{"formula": "the gas-phase reaction Ir(iPr-amd)(chd) + NH3 → Ir(NH2)(chd) + HiPr-amd", "case": "chd: 1,3-cyclohexadiene, iPr-amd: N,N'-diisopropylacetamidinato", "xc": "transition-state theory on r2SCAN-D4//ωB97M-V", "remark": "not checked against measurements; the saddle lies below the separated products; the barrier from the reactants' complex may be much higher", "log10 k_eff (s⁻¹) per molecule at 100 Pa co-reactant pressure and 200 °C": -1.5, "log10 k_eff (s⁻¹) per molecule at 100 Pa co-reactant pressure and 300 °C": -0.9, "log10 k_eff (s⁻¹) per molecule at 100 Pa co-reactant pressure and 400 °C": -0.5}